Calculated properties

Ba5B3O9F in Pnma, #62
functional: SCAN
ΔEf: -3.17 eV/atom

trippkeite (copper(II) metaarsenite)
functional: BEEF-vdW
ΔEf: -1.00 eV/atom

silver(I) tungstate (Ag2WO4) in Pnn2, #34
functional: BEEF-vdW
ΔEf: -1.29 eV/atom
measured: Ag2WO4 (phase not stated): formation enthalpy -221.2 kcal/mol (298 K)

portlandite (slaked lime)
functional: vdW-DF3-opt2
ΔEf: -2.01 eV/atom
measured: formation enthalpy -987 kJ/mol (298 K)

PtLa in Cmcm, #63
functional: PBE
ΔEf: -1.17 eV/atom
measured: formation enthalpy -199 kJ/mol (298 K, high temperature calorimetry)

yellow-phase cesium tin triiodide
functional: r2SCAN, corrected for spin-orbit coupling
ΔEf: -1.05 eV/atom

Au2HfAl in Fm-3m
functional: PET-MAD (a learned potential that was trained on r2SCAN), at its own relaxed structure and not DFT's
ΔEf: -0.51 eV/atom

cadmium telluride (CdTe)
functional: PBE
ΔEf: -0.46 eV/atom
measured: formation enthalpy -100.5 kJ/mol (zincblende, 298.15 K)

orthorhombic zinc germanium nitride
functional: vdW-DF2
ΔEf: -0.09 eV/atom

tetragonal thallium indium ditelluride
functional: r2SCAN+D3
ΔEf: -0.48 eV/atom

gadolinium hexaboride (GdB6) in Pm-3m, #221
functional: PBE0
ΔEf: -0.45 eV/atom

buetschliite (K2CaC2O6)
functional: PBE+D3
ΔEf: -2.09 eV/atom

half-Heusler hafnium nickel tin
functional: rev-vdW-DF2
ΔEf: -0.65 eV/atom

copper metaborate CuB2O4
functional: RPBE
ΔEf: -1.73 eV/atom

full-Heusler VRu2Ge
functional: BLYP
ΔEf: -0.23 eV/atom

rhombohedral SbI3 in R-3
functional: optB86b-vdW
ΔEf: -0.33 eV/atom
measured: formation enthalpy -100 kJ/mol (BiI3 type)